DFT results

According to transition-state theory on rev-vdW-DF2//r2SCAN+rVV10, trichloro(cyclopentadienyl)hafnium adsorbed on disordered RuO$_{2}$ layer on Ru(0001), with 3.8 OH per nm² (a model of ruthenium's native oxide) (1.57 nm² surface unit cell, gas-phase pressure of 10 Pa) (remark: not checked against measurements; a structure isn't fully relaxed; includes a change of the surface's moments; its electronic state is in doubt; one patch of a glass that a learned potential made) has a log₁₀ of the equilibrium fractional surface coverage of the undissociated molecule at 250 °C, reactions excluded of -0.7.
According to transition-state theory on optB88-vdW//r2SCAN+rVV10, H2O adsorbed on a full inhibitor layer of benzenethiol (bound by PhSH → C6H5S* + ½ H2; 5.4 per nm²) on bare Cu(111) surface (1.48 nm² surface unit cell, gas-phase pressure of 10 Pa) (remark: r2SCAN+rVV10 missed its lab check on layers' densities and losses; includes a rearrangement of the surface) has a log₁₀ of the equilibrium fractional surface coverage of the undissociated molecule at 250 °C, reactions excluded of -13.7.
At the transition-state theory on optB88-vdW//r2SCAN+rVV10 level, Mo(CO)6 adsorbed on a full inhibitor layer of hexanethiol (bound by HexSH → C6H13S* + ½ H2; 5.9 per nm²) on bare Mo(110) surface (1.54 nm² surface unit cell, gas-phase pressure of 10 Pa) (remark: not checked against measurements; with estimated vibrations) shows a log₁₀ of the equilibrium fractional surface coverage of the undissociated molecule at 250 °C, reactions excluded of -8.7.
At the transition-state theory on r2SCAN+rVV10 level, ZrCl4 adsorbed on a full inhibitor layer of butanethiol (bound by BuSH + OH* → C4H9S* + H2O; 3.3 per nm²), less one molecule per cell, on amorphous HfO$_{2}$ with 6.7×10¹⁴ OH/cm² (1.19 nm² surface unit cell, gas-phase pressure of 10 Pa) (remark: not checked against measurements; one patch of a glass that a learned potential made; with estimated vibrations) shows a log₁₀ of the equilibrium fractional surface coverage of the undissociated molecule at 250 °C, reactions excluded of 0.0.
At the transition-state theory on HSE06-D3(BJ)//r2SCAN+rVV10 level, tricarbonyl(trimethylenemethane)ruthenium adsorbed on a full inhibitor layer of (dimethylamino)trimethylsilane (bound by SiMe3(NMe2) + H* → SiC3H9* + C2H7N; 2.8 per nm²) on wurtzite CoO(0001) with 5.7 bridging OH per nm² (a model of cobalt's native oxide) (1.40 nm² cell, gas at 10 Pa) (remark: not checked against measurements; with estimated vibrations) shows a log₁₀ of the equilibrium fractional surface coverage of the undissociated molecule at 250 °C, reactions excluded of -10.5.
According to transition-state theory on rev-vdW-DF2//r2SCAN+rVV10, HfCl4 adsorbed on a full inhibitor layer of aniline (bound by aniline → C6H6N* + H*; 3.6 per nm²) on bare CoSi$_{2}$(111) slab with a Si-Co-Si top trilayer (1.10 nm² surface unit cell, gas-phase pressure of 10 Pa) (remark: not checked against measurements; with estimated vibrations) has a log₁₀ of the equilibrium fractional surface coverage of the undissociated molecule at 250 °C, reactions excluded of -9.0.
At the transition-state theory on HSE06-D3(BJ)//r2SCAN+rVV10 level, Co(CO)3(NO) adsorbed on amorphous SiO$_{2}$ with 4.1×10¹⁴ OH/cm² (1.45 nm² surface unit cell, gas-phase pressure of 10 Pa) (remark: not checked against measurements; its electronic state is in doubt; one patch of a glass that a learned potential made; the slab has a lower form) shows a log₁₀ of the equilibrium fractional surface coverage of the undissociated molecule at 250 °C, reactions excluded of -7.1.
According to transition-state theory on optB88-vdW//r2SCAN+rVV10, bis(ethylcyclopentadienyl)ruthenium adsorbed on a full inhibitor layer of acetone (bound by acetone → C3H5O* + ½ H2; 3.4 per nm²) on bare TiN(100) (1.78 nm² cell, gas at 10 Pa) (remark: not checked against measurements; with estimated vibrations) has a log₁₀ of the equilibrium fractional surface coverage of the undissociated molecule at 250 °C, reactions excluded of -6.7.